{"compound": "Ag2BiGeO5", "space_group": "P-1", "method": "r²SCAN+rVV10", "density [g/cm³]": 7.40, "energy above competing phases [meV/atom]": 75, "cohesive energy [eV/atom]": 4.04}
{"compound": "lithium beryllium titanium fluoride (LiBeTiF7)", "space_group": "R3", "method": "r²SCAN+U", "shear modulus [GPa]": 10, "Young's modulus [GPa]": 25}
{"compound": "TaCo3", "space_group": "P63/mmc", "system": "double counting: fixed, bands: r2scan, kelvin: 600", "method": "r²SCAN+DMFT at 600 K with a fixed double counting, paramagnetic", "paramagnet's gap by DMFT [eV]": 0.0, "mass enhancement by DMFT": 1.40, "electronic heat capacity coefficient γ by DMFT, per formula unit [mJ/(mol K²)]": 10.3, "lasting local moment by DMFT [μB]": 0.20, "largest instantaneous local moment along one axis by DMFT [μB]": 1.41}
{"compound": "AgGa4P3Se2", "space_group": "Cmc2_1", "method": "r²SCAN+rVV10", "net moment [μB/atom]": 0.00}
{"compound": "lithium calcium carbide (Li2CaC4)", "space_group": "Pnma", "method": "r2SCAN", "energy of formation [eV/atom]": -0.04}
{"compound": "magnesium aluminum selenide (MgAl2Se4)", "space_group": "P-3m1", "system": "gap: HSE06, wavelength: 589, thickness: 500", "method": "r²SCAN+rVV10", "theoretical Kane energy of the transition across the least direct gap [eV]": 0.81}
{"compound": "bismuth vanadium telluride (Bi2VTe5)", "space_group": "Pm", "method": "r²SCAN+rVV10", "net moment [μB/atom]": 0.00}
{"compound": "yttrium zirconium telluride (YZr2Te3)", "space_group": "P6_3/mmc", "method": "r²SCAN+rVV10", "energy of formation [eV/atom]": -1.19}
{"compound": "zinc tin antimonide", "space_group": "R3m", "method": "r²SCAN+rVV10", "volume [Å³/atom]": 31.0}
{"compound": "copper vanadium oxide (Cu2VO5)", "space_group": "P-1", "method": "HSE06", "largest atomic moment [μB]": 0.74, "magnetisation [T]": 0.12}
{"compound": "LiMnBi intermetallic", "space_group": "P4/nmm", "method": "r2SCAN", "largest atomic moment [μB]": 4.16, "magnetisation [T]": 0.00}
{"compound": "La2MoO6", "space_group": "P-3m1", "method": "r2SCAN", "density [g/cm³]": 7.02, "energy above competing phases [meV/atom]": 133, "cohesive energy [eV/atom]": 6.44}
{"compound": "indium tungsten oxide (InW4O12)", "space_group": "Im-3m", "system": "non-spin-polarized", "method": "r2SCAN", "density [g/cm³]": 7.65, "cohesive energy [eV/atom]": 6.15, "states at Fermi level [per eV per atom]": 0.218}
{"compound": "thallium ruthenium oxide (TlRuO3)", "space_group": "Fd-3m", "method": "r2SCAN", "energy of formation [eV/atom]": -1.04}
{"compound": "molybdenum(III) oxide", "space_group": "Pbcn", "system": "double counting: following, bands: r2scan, kelvin: 600", "method": "r²SCAN+DMFT at 600 K with no U on the anions", "magnetic ions' share of the states at the poorer edge of the gap by DMFT, taken as 0 if there is no gap or a wide band sets it [%]": 0.00}
{"compound": "Al2O3", "space_group": "P61", "method": "r2SCAN", "density [g/cm³]": 2.82, "energy above competing phases [meV/atom]": 123, "cohesive energy [eV/atom]": 6.33, "observed": "Al2O3 (phase not stated): density 3.98 g/cm³ (single crystal, whisker), cohesive energy 6.386 eV per atom (heats of formation)"}